Simulation summary

We ran r²SCAN on BaCoSi2 (Pmmn) and found that its shear modulus is 33.1 GPa, its Young's modulus is 86.8 GPa, its Poisson ratio is 0.31, its density is 5.18 g/cm³, its hydrostatic bulk modulus is 74.7 GPa and its universal anisotropy index is 7.7. We ran r²SCAN on Ca$_{3}$Ga$_{3}$Ir$_{2}$ (Pnma) and found that its shear modulus is 26.4 GPa, its Young's modulus is 70.7 GPa, its Poisson ratio is 0.34, its density is 6.82 g/cm³, its hydrostatic bulk modulus is 71.6 GPa and its universal anisotropy index is 0.22.